Calculated properties

1. monoclinic TiP3N6 [C2/c, no. 15]: r2SCAN+rVV10 (remark: the magnetic order is undecided) maximum local magnetic moment 0.80 μB, J_s 0.11 T, abs((N_↑ − N_↓)/(N_↑ + N_↓)) at E_F 100 %, min(E_non-FM) − E_FM 3 meV per magnetic atom